Relaxed structures from a DFT study of K on Ga's site in GaAlAs2 (P-4m2)

They can include metastable forms and reference structures, such as a clean host or a free molecule. Learned potentials proposed many of the starting structures, and made any amorphous part.

A periodic cell (Al12As24Ga11K, charge -2), relaxed in r2SCAN with forces of up to 0.16 eV/Å left:
48
Lattice="-4.0142 -8.0284 -5.6691 4.0142 -8.0284 5.6691 -8.0284 4.0142 5.6691" pbc="T T T"
Al -5.961 -5.935 -2.873
Al -1.959 -10.109 -2.76
Al -2.011 -5.932 -2.841
As -6.032 -7.967 -1.467
As -1.986 -8.004 -1.508
As -1.926 -12.098 -1.356
As -5.989 -3.947 -1.434
As -1.991 -3.946 -1.415
Ga -3.986 -7.978 -0.089
Ga -8.031 -3.932 -0.095
Ga -8.036 -7.989 -0.027
Ga -3.992 -3.969 -0.008
Ga 0.034 -12.175 0.061
K 0.114 -0.788 0.286
As -3.99 -9.966 1.322
As -0.027 -6.161 1.318
As -0.013 -10.113 1.361
As -8.058 -5.956 1.371
As -4.018 -5.992 1.382
As -8.034 -1.952 1.393
As -4.015 -1.943 1.385
As 0.049 -14.082 1.465
As -0.035 -3.014 2.148
Al -5.975 -9.954 2.743
Al -2.01 -9.995 2.785
Al 1.936 -9.967 2.821
Al -6.038 -5.974 2.795
Al -1.998 -5.972 2.8
Al 1.933 -6.004 2.794
Al -6.025 -1.935 2.8
Al -2.091 -2.029 2.913
As -5.891 -11.921 4.062
As 1.955 -7.978 4.14
As -6.039 -7.98 4.209
As -2.041 -7.989 4.201
As -6.028 -3.97 4.204
As -6.023 0.089 4.204
As -2.119 -4.035 4.332
Ga -4.035 -7.978 5.632
Ga 0.019 -7.982 5.551
Ga -8.038 -4.128 5.613
Ga 0.001 -4.005 5.632
Ga -4.085 -4.02 5.745
Ga -8.027 -0.107 5.656
As 0.038 -6.018 7.041
As -4.048 -6.024 7.126
As -4.046 -1.95 7.079
Al -1.948 -5.911 8.442

A periodic cell (Al12As24Ga11K), relaxed in r2SCAN with forces of up to 0.16 eV/Å left:
48
Lattice="-4.0142 -8.0284 -5.6691 4.0142 -8.0284 5.6691 -8.0284 4.0142 5.6691" pbc="T T T"
Al -5.978 -5.991 -2.77
As -1.981 -12.145 -1.405
As -5.976 -8.052 -1.434
As -1.965 -8.094 -1.411
As -6.044 -4.009 -1.358
As -1.919 -4.041 -1.312
Ga -7.972 -8.045 0.004
Ga -3.981 -8.046 -0.008
Ga -8.081 -4.035 0.006
Ga -4.004 -4.019 0.003
As -0.058 -5.884 1.317
As -3.986 -10.07 1.383
As -8.001 -6.051 1.431
As -4.009 -6.039 1.402
As -3.953 -2.026 1.424
As -7.986 -2.042 1.455
As 0.09 -1.918 1.478
As 0.121 -13.66 1.736
As 0.101 -9.732 1.682
Al -10.002 -6.1 2.847
Al -6.003 -6.037 2.825
Al -2.014 -6.021 2.814
Al -5.963 -2.007 2.842
Al -1.894 -2.047 2.827
Al -5.957 -10.143 2.854
Al -2.054 -10.057 2.887
Al -9.897 -2.007 2.952
As 1.202 -8.242 3.51
As -6.012 -12.098 4.243
As -6.012 -8.049 4.234
As -2.181 -8.033 4.23
As -5.988 -4.029 4.237
As -1.996 -4.044 4.245
As -5.957 -0.003 4.246
K 3.224 -7.611 5.444
Ga -7.978 -8.124 5.639
Ga -0.189 -8.131 5.6
Ga -7.997 -3.898 5.639
Ga -4.077 -8.073 5.717
Ga 0.008 -4.069 5.657
Ga -3.993 -4.038 5.666
Ga -7.937 0.188 5.715
As 0.118 -6.106 7.011
As -3.867 -6.057 7.066
As -3.973 -2.045 7.092
Al -6.091 -1.999 8.302
Al -5.78 -6.257 8.48
Al -1.845 -6.023 8.505

A periodic cell (Al12As24Ga11K, charge +2), relaxed in r2SCAN with forces of up to 0.17 eV/Å left:
48
Lattice="-4.0142 -8.0284 -5.6691 4.0142 -8.0284 5.6691 -8.0284 4.0142 5.6691" pbc="T T T"
Al -2.055 -5.936 -2.837
Al -1.987 -10.065 -2.734
Al -5.985 -5.903 -2.713
As -2.006 -7.964 -1.469
As -2.007 -12.091 -1.376
As -6.055 -7.955 -1.379
As -1.985 -3.959 -1.389
As -5.836 -3.883 -1.37
Ga -3.986 -7.878 -0.067
Ga -7.831 -4.056 -0.079
Ga -0.01 -12.04 0.022
Ga -4.022 -11.879 -0.033
Ga -0.036 -4.074 0.013
K -11.138 -4.304 0.057
Ga -3.911 -3.944 0.082
As -3.944 -9.852 1.315
As -8.126 -2.044 1.344
As -0.003 -9.998 1.416
As -8.104 -6.035 1.388
As -4.045 -5.964 1.441
As -0.066 -13.91 1.538
As -0.035 -6.079 1.471
As -4.073 -1.943 1.488
As -0.085 -2.467 1.814
Al -5.967 -10.033 2.62
Al -2.002 -9.968 2.803
Al -6.083 -6.081 2.808
Al -2.051 -5.965 2.845
Al -6.139 -2.089 2.803
Al 1.934 -9.937 2.903
Al 1.963 -6.082 2.889
Al -2.135 -1.961 2.957
As -5.251 -12.264 3.49
As -6.083 -8.134 4.193
As -6.071 -4.078 4.217
As -2.088 -7.968 4.255
As -2.069 -4.012 4.316
As -6.068 -0.123 4.288
As 2.089 -7.992 4.41
Ga -0.028 -8.214 5.479
Ga -4.113 -8.071 5.623
Ga -8.054 -4.013 5.63
Ga -4.091 -4.034 5.674
Ga -4.044 -0.04 5.695
As -4.169 -6.073 7.045
As -4.079 -2.056 7.099
As -0.062 -5.624 7.367
Al -2.228 -6.304 8.419

A periodic cell (Al12As24Ga11K, charge +2, atomic moments summing to 1.1 μB), relaxed in r2SCAN with forces of up to 0.11 eV/Å left:
48
Lattice="-4.0142 -8.0284 -5.6691 4.0142 -8.0284 5.6691 -8.0284 4.0142 5.6691" pbc="T T T"
Al -2.008 -10.055 -2.791
Al -1.98 -5.95 -2.772
Al -6.1 -5.956 -2.661
As -2 -7.992 -1.466
As -2.029 -12.077 -1.416
As -6.056 -8.005 -1.377
As -1.96 -3.96 -1.374
As -5.835 -3.908 -1.373
Ga -3.984 -7.892 -0.068
Ga -7.836 -4.102 -0.077
Ga -0.042 -11.952 -0.017
Ga -4.03 -11.886 -0.044
Ga -0.008 -4.086 0.044
Ga -3.906 -3.97 0.081
K -11.106 -3.842 0.097
As -3.944 -9.87 1.31
As -8.118 -2.074 1.331
As -0.002 -9.97 1.426
As -8.087 -6.073 1.377
As -4.039 -5.987 1.44
As -0.018 -6.071 1.468
As -4.078 -1.974 1.493
As -0.076 -2.28 1.635
As -0.088 -13.622 1.739
Al -5.964 -10.065 2.612
Al -2.011 -9.99 2.8
Al -6.078 -6.12 2.808
Al -2.034 -5.994 2.838
Al -6.137 -2.135 2.807
Al 1.949 -9.959 2.909
Al 1.973 -6.101 2.894
Al -2.1 -1.984 2.917
As -5.275 -12.297 3.509
As -6.084 -8.178 4.205
As -2.093 -7.995 4.248
As -6.068 -4.121 4.217
As -2.052 -4.017 4.275
As -6.073 -0.172 4.276
As 2.092 -8.013 4.421
Ga -0.033 -8.303 5.447
Ga -4.111 -8.086 5.634
Ga -8.041 -3.999 5.649
Ga -4.07 -4.054 5.65
Ga -4.054 -0.076 5.686
As -4.172 -6.083 7.035
As -4.073 -2.088 7.095
As -0.117 -5.616 7.384
Al -2.262 -6.337 8.449

A periodic cell (Al12As24Ga11K, charge -1, atomic moments summing to 0.5 μB), relaxed in r2SCAN with forces of up to 0.14 eV/Å left:
48
Lattice="-4.0142 -8.0284 -5.6691 4.0142 -8.0284 5.6691 -8.0284 4.0142 5.6691" pbc="T T T"
Al -6.002 -5.957 -2.869
Al -2.064 -5.94 -2.844
Al -1.985 -10.095 -2.714
As -2.006 -7.987 -1.479
As -1.995 -12.106 -1.358
As -6.067 -7.962 -1.436
As -5.955 -3.967 -1.422
As -2.002 -3.974 -1.395
Ga -4.008 -7.969 -0.081
Ga -0.039 -8.104 -0.012
Ga -0.034 -4.127 0.026
Ga -3.986 -3.982 0.02
Ga -7.947 -3.942 -0.03
Ga -0.02 -12.149 0.087
As -4.021 -9.943 1.332
As -0.002 -14.113 1.448
As -0.035 -10.089 1.398
As -0.041 -6.128 1.412
As -8.095 -5.974 1.399
As -4.056 -6 1.405
As -8.07 -1.956 1.407
As -4.062 -1.958 1.398
As -0.084 -2.664 1.958
Al -6.037 -9.893 2.73
Al -2.044 -10.004 2.803
Al 1.942 -9.989 2.842
Al -6.072 -5.98 2.825
Al -2.055 -6.002 2.83
Al -6.066 -1.949 2.823
Al 1.946 -6.073 2.86
Al -2.161 -1.992 2.927
As -5.429 -11.956 3.728
As -6.083 -7.984 4.243
As -2.036 -8.012 4.219
As 2.065 -8.046 4.223
As -6.064 -3.973 4.231
As -6.062 0.073 4.245
As -2.11 -4.026 4.306
Ga 0.057 -8.029 5.538
Ga -4.042 -8.002 5.623
Ga -4.089 -4.022 5.719
Ga -0.039 -4 5.669
Ga -4.049 0.029 5.663
K -7.385 3.344 5.695
As 0.034 -6.069 7
As -4.068 -6.036 7.097
As -4.083 -1.971 7.083
Al -1.967 -6.027 8.368

A periodic cell (Al12As24Ga11K, charge +1, atomic moments summing to 0.5 μB), relaxed in r2SCAN with forces of up to 0.17 eV/Å left:
48
Lattice="-4.0142 -8.0284 -5.6691 4.0142 -8.0284 5.6691 -8.0284 4.0142 5.6691" pbc="T T T"
Al -2.091 -5.929 -2.843
Al -1.992 -10.052 -2.725
Al -5.937 -5.885 -2.721
As -1.998 -7.952 -1.471
As -1.988 -12.077 -1.38
As -6.056 -7.932 -1.381
As -1.982 -3.963 -1.386
As -5.837 -3.878 -1.366
Ga -3.981 -7.86 -0.07
Ga -7.833 -4.049 -0.071
Ga -4.013 -11.867 -0.043
Ga -0.033 -8.04 -0.012
K -11.163 -4.352 -0.021
Ga -0.043 -4.099 0.043
Ga -0.02 -12.084 0.083
Ga -3.912 -3.933 0.085
As -3.94 -9.837 1.309
As -0.012 -10.016 1.404
As -8.102 -6.032 1.391
As -4.045 -5.951 1.449
As -8.133 -2.043 1.356
As -0.06 -14.022 1.485
As -0.032 -6.084 1.46
As -4.071 -1.929 1.502
As -0.084 -2.433 1.804
Al -5.96 -10.021 2.621
Al -1.998 -9.964 2.807
Al -6.084 -6.086 2.822
Al -2.04 -5.96 2.849
Al -6.142 -2.084 2.814
Al 1.913 -9.959 2.904
Al 1.955 -6.074 2.891
Al -2.126 -1.947 2.973
As -5.232 -12.254 3.478
As -6.094 -8.142 4.212
As -6.077 -4.079 4.224
As -2.093 -7.961 4.255
As -2.073 -3.995 4.314
As -6.078 -0.11 4.288
As 2.066 -8 4.371
Ga -0.028 -8.237 5.461
Ga -4.114 -8.075 5.632
Ga -4.09 -4.043 5.679
Ga -4.045 -0.036 5.692
As -4.171 -6.072 7.054
As -4.076 -2.053 7.098
As -0.04 -5.594 7.382
Al -2.204 -6.303 8.402

A periodic cell (Al12As24Ga11K, charge +2, atomic moments summing to 1.1 μB), relaxed in r2SCAN with forces of up to 0.16 eV/Å left:
48
Lattice="-4.0142 -8.0284 -5.6691 4.0142 -8.0284 5.6691 -8.0284 4.0142 5.6691" pbc="T T T"
Al -6.097 -6.09 -2.843
Al -2.12 -6.062 -2.809
Al -2.089 -10.1 -2.736
As -2.066 -12.11 -1.383
As -6.177 -8.08 -1.381
As -5.878 -4.096 -1.418
As -2.05 -4.053 -1.404
As -2.126 -8.087 -1.347
Ga -7.867 -3.909 -0.1
Ga -0.084 -8.056 0.036
Ga -4.179 -7.926 -0.034
K -11.116 -4.492 -0.048
Ga -0.075 -4.115 -0.009
Ga -0.102 -12.05 0.061
Ga -3.979 -4.102 0.071
As -8.207 -5.926 1.346
As -4.139 -2.07 1.43
As -8.16 -1.988 1.393
As -0.1 -14.01 1.469
As -0.045 -10.038 1.466
As -4.133 -6.079 1.521
As -0.108 -6.086 1.467
As -4.125 -10.383 1.652
As -0.195 -2.482 1.794
Al -6.349 -9.721 2.77
Al -6.21 -5.899 2.823
Al -6.157 -1.912 2.812
Al -2.002 -10.102 2.904
Al 1.961 -10.046 2.885
Al -2.1 -6.09 2.885
Al 1.879 -6.115 2.903
Al -2.257 -2.101 2.962
As -5.303 -11.753 3.456
As -6.165 -3.909 4.232
As -6.134 0.16 4.197
As -2.079 -8.095 4.275
As 2.078 -8.083 4.324
As -6.155 -7.874 4.276
As -2.155 -4.112 4.322
Ga 0.022 -8.189 5.564
Ga -4.107 -8.013 5.649
Ga -0.079 -4.172 5.632
Ga -4.178 -4.017 5.678
Ga -4.186 0.063 5.659
As 0.019 -6.208 6.971
As -4.243 -1.958 7.024
As -4.121 -6.011 7.068
Al -1.996 -5.995 8.24

A periodic cell (Al12As24Ga11K, charge +1, atomic moments summing to 0.5 μB), relaxed in r2SCAN with forces of up to 0.12 eV/Å left:
48
Lattice="-4.0142 -8.0284 -5.6691 4.0142 -8.0284 5.6691 -8.0284 4.0142 5.6691" pbc="T T T"
K -3.952 -8.311 -4.651
Al -6.107 -6.006 -2.848
As -5.971 -8.125 -1.559
As -2.074 -8.081 -1.565
As -6.024 -4.01 -1.451
As -2.088 -3.997 -1.524
As -1.954 -12.118 -1.271
Ga -4.029 -8.071 -0.05
Ga -8.109 -4.019 -0.133
Ga -4.03 -4.047 -0.021
As -8.027 -6.045 1.315
As -8.024 -2.035 1.338
As -3.987 -2.025 1.324
As -4.052 -10.031 1.399
As -0.026 -9.793 1.425
As -4.024 -6.052 1.368
As 0.001 -5.786 1.601
As -0.006 -13.477 1.677
As -0.007 -3.119 1.764
Al -5.996 -2.03 2.703
Al -6.045 -10.076 2.84
Al -2.054 -10.023 2.804
Al 1.975 -9.918 2.839
Al -6.044 -6.024 2.774
Al -9.968 -1.986 2.784
Al -9.915 -6.28 2.858
Al -2.096 -6.053 2.893
Al -2.128 -2.268 2.879
Al 2.076 -6.069 2.952
As -5.903 -0.002 4.06
As -6.113 -12.039 4.232
As -2.05 -8.066 4.25
As -6.022 -8.006 4.2
As -6.028 -3.98 4.185
As 2.101 -8.039 4.326
As -2.123 -4.13 4.39
Ga -7.985 0.103 5.212
Ga 0.033 -8.032 5.546
Ga -8.061 -3.896 5.516
Ga -3.978 -0.057 5.598
Ga -4.051 -8.017 5.655
Ga -7.96 -7.777 5.653
Ga -0.026 -4.026 5.704
Ga -4.122 -4.041 5.761
As -0.023 -6.061 7.036
As -4.065 -6.058 7.111
As -4.04 -1.995 7.087
Al -2.001 -5.925 8.444

A periodic cell (Al12As24Ga11K, charge +1, atomic moments summing to 0.5 μB), relaxed in r2SCAN with forces of up to 0.20 eV/Å left:
48
Lattice="-4.0142 -8.0284 -5.6691 4.0142 -8.0284 5.6691 -8.0284 4.0142 5.6691" pbc="T T T"
Al -5.99 -5.946 -2.784
As -1.983 -12.136 -1.38
As -1.964 -8.06 -1.406
As -5.968 -8.01 -1.446
As -6.056 -3.975 -1.369
As -1.941 -4.031 -1.341
Ga -7.965 -8.039 -0.002
Ga -3.983 -8.041 -0.005
Ga -8.096 -4.008 -0.012
Ga -4.016 -4.011 -0.01
As -0.031 -5.893 1.335
As -4.001 -10.057 1.399
As -7.972 -6.029 1.403
As -4.002 -6.021 1.387
As -7.984 -2.023 1.437
As -3.957 -2.002 1.381
As 0.11 -13.69 1.708
As 0.105 -9.716 1.665
As 0.113 -2.26 1.654
Al -5.988 -6.022 2.814
Al -2.016 -5.992 2.8
Al -5.958 -2.005 2.81
Al -5.979 -10.136 2.876
Al -2.049 -10.028 2.873
Al -9.884 -6.083 2.904
Al -9.899 -1.998 2.919
Al -1.983 -2.02 2.867
As 1.239 -8.206 3.523
As -6.009 -8.033 4.22
As -2.19 -8.003 4.211
As -5.977 -4.013 4.222
As -5.922 0 4.204
As -6.074 -12.098 4.287
As -2 -4.03 4.254
Ga -7.968 -8.176 5.606
Ga -0.209 -8.084 5.576
Ga -7.976 -3.899 5.624
Ga -7.919 0.102 5.59
Ga -4.079 -8.056 5.703
K 3.155 -7.915 5.699
Ga -4.003 -4.023 5.671
Ga 0 -4.038 5.667
As 0.104 -6.078 7.008
As -3.867 -6.046 7.052
As -3.961 -2.027 7.084
Al -6.049 -1.978 8.322
Al -5.78 -6.234 8.457
Al -1.862 -5.991 8.499

A periodic cell (Al12As24Ga11K), relaxed in r2SCAN with forces of up to 0.17 eV/Å left:
48
Lattice="-4.0142 -8.0284 -5.6691 4.0142 -8.0284 5.6691 -8.0284 4.0142 5.6691" pbc="T T T"
Al -6.265 -6.292 -2.879
Al -2.053 -10.097 -2.827
Al -1.951 -5.926 -2.648
As -5.642 -4.143 -1.783
As -1.969 -8.035 -1.463
As -1.995 -12.119 -1.43
As -6.046 -8.184 -1.422
As -1.857 -3.927 -1.316
Ga -3.985 -8.037 -0.081
Ga -0.073 -11.835 0.044
Ga -3.903 -4.056 0.02
Ga -8.188 -4.14 0.115
As -3.982 -10.054 1.284
As 0.048 -9.842 1.363
As -8.016 -6.154 1.44
As -4.032 -6.09 1.402
As 0.012 -5.952 1.404
As -8.066 -2.058 1.414
As -4.026 -2.044 1.382
As 0.041 -1.866 1.422
As -0.18 -13.275 2.137
Al -5.926 -10.089 2.743
Al -1.988 -10.034 2.686
Al 1.976 -6.153 2.844
Al -2.006 -6.108 2.795
Al -6.009 -2.072 2.818
Al -1.958 -2.122 2.765
Al -6.018 -6.108 2.858
As -5.544 -12.168 3.912
As -2.06 -8.132 4.188
As 2.047 -8.111 4.222
As -5.987 -4.068 4.216
As -2.027 -4.109 4.198
As -6.008 -0.077 4.247
As -6.071 -8.14 4.284
Ga 0.026 -8.17 5.485
Ga -4.025 -8.085 5.641
Ga -0.018 -4.082 5.601
Ga -7.99 -3.873 5.612
K -7.603 -11.125 5.715
Ga -3.986 -4.09 5.665
Ga -4.018 -0.132 5.672
Ga -7.925 0.144 5.787
As -0.053 -6.174 6.898
As -4.009 -6.107 7.071
As -4.006 -2.113 7.117
Al -1.952 -6.183 8.41
Al -6.011 -6.009 8.487

A periodic cell (Al12As24Ga11K, atomic moments summing to 1.1 μB), relaxed in r2SCAN with forces of up to 0.13 eV/Å left:
48
Lattice="-4.0142 -8.0284 -5.6691 4.0142 -8.0284 5.6691 -8.0284 4.0142 5.6691" pbc="T T T"
Al -2.063 -10.109 -2.829
Al -6.155 -6.051 -2.767
Al -1.936 -5.95 -2.695
As -1.986 -8.052 -1.465
As -2.008 -12.119 -1.445
As -6.031 -8.092 -1.442
As -5.977 -4.011 -1.39
As -1.94 -3.95 -1.34
Ga -3.991 -8.023 -0.07
Ga -0.04 -11.961 -0.027
Ga -3.963 -4.038 0.038
Ga -7.934 -4.072 0.054
Ga 0.04 -3.943 0.088
As -3.969 -10.053 1.302
As 0.003 -9.98 1.393
As -8.066 -6.099 1.422
As -4.031 -6.074 1.411
As -0.007 -6.014 1.396
As -8.076 -2.031 1.409
As -4.028 -2.026 1.415
As -0.001 -1.992 1.46
As -0.042 -13.415 1.931
Al -5.977 -10.04 2.675
Al -2.015 -10.063 2.794
Al 1.995 -10.021 2.833
Al -6.047 -6.096 2.819
Al -2.011 -6.073 2.806
Al 1.966 -6.132 2.831
Al -6.036 -2.061 2.816
Al -1.992 -2.077 2.804
As -5.397 -12.16 3.748
As -6.043 -8.129 4.232
As -2.013 -8.081 4.209
As 2.09 -8.081 4.229
As -6.037 -4.076 4.211
As -2.037 -4.075 4.22
As -6.038 -0.064 4.25
Ga 0.072 -8.13 5.532
Ga -4.01 -8.076 5.622
Ga -4.025 -4.081 5.638
Ga -0.013 -4.073 5.609
Ga -8.025 -3.972 5.649
Ga -4.016 -0.065 5.649
K -7.377 -11.443 5.716
As -4.046 -6.092 7.049
As 0.035 -6.128 6.963
As -4.043 -2.08 7.064
Al -1.98 -6.218 8.354

A periodic cell (Al12As24Ga11K, charge -1, atomic moments summing to 0.6 μB), relaxed in r2SCAN with forces of up to 0.11 eV/Å left:
48
Lattice="-4.0142 -8.0284 -5.6691 4.0142 -8.0284 5.6691 -8.0284 4.0142 5.6691" pbc="T T T"
K -3.905 -8.007 -4.871
Al -6.093 -5.899 -2.784
As -6.001 -7.994 -1.48
As -1.984 -7.994 -1.502
As -1.952 -12.103 -1.395
As -6.043 -3.919 -1.364
As -1.949 -3.908 -1.362
Ga -3.979 -8 -0.065
Ga -8.095 -3.951 -0.062
Ga -3.994 -12.033 -0.02
Ga -8.014 -8.021 -0.024
Ga -3.989 -3.972 -0.001
As -3.982 -9.996 1.347
As 0.021 -9.986 1.357
As -8.025 -5.989 1.372
As -3.998 -6.002 1.375
As 0.019 -6.041 1.363
As -8.037 -1.96 1.4
As -4.005 -1.954 1.386
As 0.022 -13.366 1.858
As 0.018 -2.636 1.873
Al -5.968 -10.053 2.779
Al -1.988 -10.011 2.784
Al 1.992 -9.964 2.824
Al -6.01 -5.998 2.784
Al -1.989 -6 2.793
Al -6.011 -1.969 2.79
Al -9.938 -6.095 2.902
Al -2.079 -2.06 2.889
Al -9.945 -1.863 2.912
As -6.01 -12.013 4.151
As -5.981 -8.017 4.177
As -2.006 -8.008 4.198
As 2.07 -8.018 4.224
As -6.011 -3.989 4.192
As -5.982 0.042 4.193
As -2.056 -4.051 4.295
Ga 0.058 -8.005 5.538
Ga -7.971 -7.983 5.598
Ga -3.999 -7.991 5.635
Ga -8.01 -3.996 5.622
Ga -7.964 -0.005 5.627
Ga -4.049 -4.026 5.698
As 0.022 -6.029 7.031
As -4.022 -6.03 7.092
As -4.003 -1.988 7.069
Al -1.964 -5.955 8.458
Al -6.024 -2.056 8.485

A periodic cell (Al12As24Ga11K, charge -2), relaxed in r2SCAN:
48
Lattice="-4.0142 -8.0284 -5.6691 4.0142 -8.0284 5.6691 -8.0284 4.0142 5.6691" pbc="T T T"
Al -2.043 -10.12 -2.817
Al -6.102 -5.982 -2.776
Al -1.98 -5.911 -2.736
As -2.011 -12.143 -1.455
As -6.025 -8.065 -1.468
As -1.995 -8.024 -1.496
As -6.09 -3.996 -1.331
As -1.923 -3.934 -1.338
Ga -3.991 -8.032 -0.069
Ga -8.107 -4.034 -0.011
Ga -4.003 -4.008 -0.018
Ga 0.037 -3.905 0.074
K 0.064 -15.371 0.331
As -3.979 -10.048 1.328
As -0.02 -9.941 1.281
As -8.074 -6.076 1.403
As -4.023 -6.044 1.387
As -0.023 -5.968 1.356
As -8.095 -2.019 1.415
As -4.013 -2.01 1.403
As 0.016 -2.027 1.504
As -0.027 -13.072 2.093
Al -5.971 -10.147 2.747
Al -1.983 -10.1 2.781
Al 1.936 -10.072 2.757
Al -6.047 -6.078 2.782
Al -2.009 -6.071 2.801
Al 1.947 -6.132 2.786
Al -1.977 -2.085 2.818
Al -6.037 -2.033 2.788
As -5.911 -12.133 4.066
As 1.962 -8.12 4.108
As -6.055 -8.112 4.163
As -2.053 -8.092 4.199
As -6.034 -4.051 4.182
As -2.041 -4.083 4.24
As -6.038 -0.034 4.215
Ga 0.032 -8.101 5.519
Ga -4.06 -8.076 5.609
Ga -8.051 -7.962 5.613
Ga 0.005 -4.075 5.641
Ga -8.038 -3.924 5.619
Ga -4.028 -0.054 5.634
Ga -4.043 -4.081 5.651
As 0.024 -6.126 6.997
As -4.04 -6.098 7.053
As -4.032 -2.063 7.06
Al -1.966 -6.081 8.421

A periodic cell (Al12As24Ga11K, charge -2), relaxed in r2SCAN with forces of up to 0.17 eV/Å left:
48
Lattice="-4.0142 -8.0284 -5.6691 4.0142 -8.0284 5.6691 -8.0284 4.0142 5.6691" pbc="T T T"
Al -5.905 -5.976 -2.776
Al -1.98 -5.967 -2.765
As -1.987 -12.129 -1.429
As -5.97 -8.034 -1.394
As -1.967 -8.036 -1.432
As -5.956 -3.982 -1.351
As -1.961 -3.935 -1.396
Ga -0.03 -12.18 0.023
Ga -3.968 -12.07 0.024
Ga 0.002 -8.055 0.008
Ga -7.97 -8.033 0.039
Ga -3.95 -8.022 0.012
Ga -7.975 -3.989 0.029
Ga -3.946 -3.995 0.048
As -0.055 -10.137 1.306
As -0.04 -5.968 1.294
As -3.952 -10.028 1.414
As 0.083 -14.033 1.539
As -7.976 -6.017 1.456
As -3.967 -6.024 1.457
As -7.994 -2.004 1.502
As -3.941 -2.009 1.498
As 0.077 -2.084 1.555
Al 1.908 -10.078 2.74
Al -5.919 -10.083 2.866
Al -1.958 -10.021 2.87
Al -9.994 -6.082 2.878
Al -1.945 -6.059 2.871
Al -5.981 -6.04 2.873
Al -1.896 -2.064 2.904
Al -5.968 -1.989 2.886
As 0.979 -8.031 3.561
As -5.877 -12.033 4.25
As -6.045 -8.058 4.267
As -2.133 -8.038 4.333
As -1.996 -4.064 4.314
As -5.994 -4.019 4.274
As -5.96 0.029 4.27
K 3.365 -8.077 5.23
Ga -4.097 -8.034 5.742
Ga -0.087 -8.045 5.725
Ga -4.002 -4.045 5.73
Ga -7.993 0.094 5.688
As 0.094 -6.04 7.125
As -3.97 -2.024 7.137
As -3.995 -6.025 7.178
Al -6.094 -1.98 8.386
Al -1.893 -5.967 8.543

A periodic cell (Al12As24Ga11K, charge -2), relaxed in r2SCAN:
48
Lattice="-4.0142 -8.0284 -5.6691 4.0142 -8.0284 5.6691 -8.0284 4.0142 5.6691" pbc="T T T"
Al -2.05 -10.117 -2.817
Al -6.103 -6.033 -2.804
Al -1.968 -5.925 -2.736
As -6.015 -8.08 -1.455
As -1.969 -8.027 -1.493
As -2 -12.139 -1.449
As -6.011 -4.046 -1.34
As -1.896 -3.949 -1.346
Ga -3.965 -8.037 -0.078
Ga -0.025 -12.003 -0.022
Ga -7.989 -4.054 0.025
Ga -3.956 -4.034 -0.016
Ga 0.042 -3.909 0.09
As -3.955 -10.039 1.31
As -0.001 -9.973 1.314
As -8.059 -6.095 1.424
As -4.003 -6.064 1.398
As -0.004 -5.983 1.377
As -8.071 -2.027 1.421
As -3.991 -2.038 1.407
As 0.016 -1.991 1.486
As -0.025 -13.279 2.001
Al -5.942 -10.111 2.719
Al -1.983 -10.123 2.796
Al 1.969 -10.059 2.782
Al -6.027 -6.089 2.8
Al -1.994 -6.092 2.814
Al 1.961 -6.148 2.818
Al -6.015 -2.052 2.802
Al -1.965 -2.088 2.824
As -5.549 -12.143 3.86
As -6.047 -8.122 4.19
As -2.017 -8.117 4.206
As 2.034 -8.126 4.157
As -6.023 -4.067 4.206
As -2.025 -4.095 4.241
As -6.025 -0.055 4.237
Ga 0.081 -8.132 5.526
Ga -4.029 -8.085 5.612
Ga 0.012 -4.094 5.649
Ga -8.03 -3.952 5.646
Ga -4.006 -0.066 5.645
Ga -4.02 -4.084 5.658
K -7.602 -11.417 5.774
As 0.024 -6.17 6.974
As -4.027 -6.106 7.055
As -4.021 -2.07 7.081
Al -1.959 -6.138 8.407

A periodic cell (Al12As24Ga11K, atomic moments summing to 1.1 μB), relaxed in r2SCAN:
48
Lattice="-4.0142 -8.0284 -5.6691 4.0142 -8.0284 5.6691 -8.0284 4.0142 5.6691" pbc="T T T"
Al -6.03 -5.973 -2.838
Al -2.059 -5.93 -2.815
Al -1.985 -10.087 -2.705
As -2.008 -7.977 -1.466
As -1.998 -12.108 -1.362
As -6.066 -7.982 -1.423
As -5.94 -3.974 -1.417
As -1.997 -3.959 -1.386
Ga -4.01 -7.964 -0.071
Ga -0.031 -8.043 -0.01
Ga -0.033 -4.089 0.022
Ga -7.899 -3.956 0.01
Ga -3.974 -3.986 0.039
Ga -0.015 -12.082 0.066
K -11.335 -4.432 0.085
As -3.983 -9.96 1.321
As -0.011 -10.028 1.399
As -0.035 -6.079 1.44
As -8.094 -5.989 1.413
As -4.057 -6.006 1.414
As -8.084 -1.962 1.422
As -4.066 -1.965 1.419
As -0.023 -13.977 1.513
As -0.083 -2.536 1.88
Al -6.002 -9.901 2.702
Al -2.015 -10.009 2.804
Al -6.068 -5.996 2.833
Al -2.059 -6.023 2.836
Al -6.071 -1.971 2.833
Al 1.947 -9.975 2.861
Al 1.959 -6.087 2.877
Al -2.169 -2.017 2.945
As -5.364 -12 3.713
As -6.069 -8.009 4.247
As -2.037 -8.024 4.237
As -6.059 -3.987 4.238
As 2.07 -8.04 4.279
As -2.094 -4.052 4.304
As -6.057 0.043 4.268
Ga -4.042 -8.012 5.641
Ga 0.043 -8.047 5.561
Ga -4.078 -4.02 5.712
Ga -0.033 -4.005 5.661
Ga -4.041 0.017 5.68
As 0.026 -6.052 7.023
As -4.08 -6.032 7.098
As -4.071 -1.991 7.097
Al -1.995 -6.09 8.371
